DFT results

According to RPA@r²SCAN, Zn2NF (I41/amd) has a formation energy of -0.94 eV per atom.

According to PBEsol+D3(BJ), CsRbLi4BiSb (Pmm2) (at a pressure of 2 GPa) has a calculated band gap of 0.85 eV.